{"formula": "gas-phase proton-transfer reaction SnH(CH3)3 + H2 → SnH2(CH3)2 + CH4", "xc": "PW6B95-D3(BJ)//ωB97X-D3(BJ)", "remark": "the same calculation in ωB97M-V missed its lab check on activation energies", "activation enthalpy at 298 K relative to the separated reactants on the singlet surface [kJ/mol]": 266.3}
{"formula": "bimolecular gas-phase abstraction step GeH3 + WOF4 → GeH3F + WOF3", "xc": "CCSD(T)//ωB97X-D3(BJ)", "remark": "the same calculation in ωB97M-V missed its lab check on activation energies; strong spin-orbit coupling is left out; its basis overbinds saddles with such heavy atoms, so the barrier is probably too low", "activation enthalpy ΔH‡ at 298 K for the doublet pathway from isolated reactants [kJ/mol]": 36.6}
{"formula": "gas-phase abstraction by an O atom from Ru(C4H6)(PhEt) giving Ru(cyclo[C(CH2CH2)CHCHCHCHCH])(CH2CHCHCH2) and OH", "case": "PhEt: ethylbenzene", "xc": "ωB97M-V//ωB97X-D3(BJ) (ωB97X-V for some structures)", "remark": "this method missed its lab check on activation energies; the saddle lies below the separated products", "ΔH‡(298 K) relative to separated reactants on the triplet surface [kJ/mol]": -90.4}
{"formula": "the gas-phase oxidative addition Ir(hfac)(CO) + N2H4 → Ir(hfac)(NH2)2(CO)", "case": "hfac: hexafluoroacetylacetonate", "xc": "PBE0-D3(BJ)//ωB97X-D3(BJ)", "remark": "the same calculation in ωB97M-V missed its lab check on activation energies; spin-contaminated", "activation enthalpy at 298 K relative to the separated reactants on the singlet surface [kJ/mol]": -20.5}
{"formula": "gas-phase proton-transfer reaction Mo(CH3O)Cl4 + CH3OH → Mo(CH3O)2Cl3 + HCl", "xc": "PBE0-D3(BJ)//ωB97X-D3(BJ)", "remark": "the same calculation in ωB97M-V missed its lab check on activation energies", "activation enthalpy ΔH‡ at 298 K for the doublet pathway from isolated reactants [kJ/mol]": -16.9}
{"formula": "gas-phase abstraction Rh(EtCp)(chd) + Br → Rh(cyclo[CH2CHCHCHCHCH])(EtCp) + HBr", "case": "chd: 1,3-cyclohexadiene", "xc": "ωB97M-V//ωB97X-D3(BJ)", "remark": "this method missed its lab check on activation energies", "activation enthalpy ΔH‡ at 298 K for the doublet pathway from isolated reactants [kJ/mol]": -10.7}
{"formula": "protonolysis reaction VCl4 + (CH3)2NNH2 → V(CH3N(CH3)NH)Cl3 + HCl in the gas phase", "xc": "ωB97M-V//ωB97X-D3(BJ)", "remark": "this method missed its lab check on activation energies", "activation enthalpy ΔH‡ at 298 K for the doublet pathway from isolated reactants [kJ/mol]": -22.3}
{"formula": "gas-phase proton-transfer reaction RhClI2 + HI → RhI3 + HCl", "xc": "r²SCAN-D4//ωB97X-D3(BJ)", "remark": "the same calculation in ωB97M-V missed its lab check on activation energies; a ground state's spin is unsure", "activation enthalpy at 298 K relative to the separated reactants on the singlet surface [kJ/mol]": -46.3}
{"formula": "protonolysis reaction Ti(CH3)Cl3 + CH3CH(CH3)OH → Ti(CH3CH(CH3)O)Cl3 + CH4 in the gas phase", "xc": "ωB97M-V//ωB97X-D3(BJ)", "remark": "this method missed its lab check on activation energies", "activation enthalpy at 298 K relative to the separated reactants on the singlet surface [kJ/mol]": 34.5}
{"formula": "the gas-phase abstraction CoH(PF3)4 + Cl → Co(PF3)4 + HCl", "xc": "PW6B95-D3(BJ)//ωB97X-D3(BJ) (ωB97X-V for some structures)", "remark": "the same calculation in ωB97M-V missed its lab check on activation energies", "activation enthalpy ΔH‡ at 298 K for the doublet pathway from isolated reactants [kJ/mol]": -101.0}
{"formula": "gas-phase abstraction Ir(acac)(cod) + CH3 → Ir(CH3C(O)CHC(CH2)O)(cod) + CH4", "case": "acac: acetylacetonate, cod: 1,5-cyclooctadiene", "xc": "ωB97M-V//ωB97X-D3(BJ)", "remark": "this method missed its lab check on activation energies", "activation enthalpy ΔH‡ at 298 K for the doublet pathway from isolated reactants [kJ/mol]": 39.6}
{"formula": "gas-phase ligand-exchange reaction Nb(CH3)3Cl2 + SiH3N(CH3)2 → Nb(N(CH3)2)(CH3)2Cl2 + SiH3CH3", "xc": "ωB97M-V//ωB97X-D3(BJ)", "remark": "not checked against measurements", "activation enthalpy at 298 K relative to the separated reactants on the singlet surface [kJ/mol]": 79.4}
{"formula": "gas-phase reaction Ru(dmpd)2 + Si(OH)(NH2)3 → Ru(OSi(NH2)3)(dmpd) + Hdmpd", "case": "second reactant: a molecular model of a silanol on nitride; surface modeled: silicon nitride; Hdmpd: 2,4-dimethyl-1,3-pentadiene, dmpd: 2,4-dimethylpentadienyl", "xc": "ωB97M-V//ωB97X-D3(BJ)", "remark": "not checked against measurements; the saddle lies below the separated products", "activation enthalpy at 298 K relative to the separated reactants on the singlet surface [kJ/mol]": 63.6}
{"formula": "gas-phase ligand exchange Cu(iPr-amd) + SiCl4 → CuCl + SiCl3N(C(CH3)(NCH(CH3)2))(CH(CH3)2)", "case": "iPr-amd: N,N'-diisopropylacetamidinate", "xc": "ωB97M-V//ωB97X-D3(BJ)", "remark": "not checked against measurements", "activation enthalpy at 298 K relative to the separated reactants on the singlet surface [kJ/mol]": -5.1}
{"formula": "the gas-phase reaction MoCp2 + C6H5OH → MoH(OC6H5)Cp2", "case": "second reactant: a molecular model of a phenolic hydroxyl; surface modeled: an oxidised carbon mask, or a resist", "xc": "PBE0-D3(BJ)//ωB97X-D3(BJ)", "remark": "not checked against measurements", "ΔH‡(298 K) relative to separated reactants on the triplet surface [kJ/mol]": 77.4}